- hexagonal C(0001) deposited on Ba3As2O8(0001): r2SCAN+rVV10 with HSE06 band edges (remark: this method failed a lab check: a barrier's change between two metals on one substrate) electron injection barrier 4.87 eV, hole injection barrier 1.40 eV
- Ta2C(0001) on an α-W(100) substrate, lattice match 3: r2SCAN+rVV10 work of separation W_sep 5.75 J/m^2, closest atomic contact across the interface 2.61 Å, contact potential across the interface 0.828 eV